Computed values

[HSE06] HfZrO4 (Pc), Y on Zr's site next to a vacancy of O, polar orthorhombic phase, Hf and Zr in alternate (001) planes, charge 0, spin 1/2, on the O site with 1 Hf and 2 Zr at a mean 2.11 Å, about C1 symmetry, nucleus: Zr with 6 O at 2.01 to 2.25 Å, 3.59 Å from the atom with the most spin: f-orbital spin population in the atom's PAW sphere = 0.001 electrons